type-I clathrate Au3Ba4Si20(110) surface (a half layer of BaAu termination above Si) was studied in r²SCAN, where its directionally averaged tensile surface stress equals -0.3 N/m.

Ag5YBa2S6(10-1) surface [C2/m, monoclinic] (Ag termination above Ag) was studied in r²SCAN, where its directionally averaged tensile surface stress equals -0.5 N/m.

ScY2N3(10-12) surface [P-3m1, trigonal] (ScY2N3 termination above ScY2N3) was studied in r²SCAN, where its directionally averaged tensile surface stress equals 2.7 N/m.

Within r²SCAN, LiK3P2O7(001) surface [C2221, orthorhombic] (a half layer of K termination above O) is found to have a directionally averaged tensile surface stress of 0.0 N/m.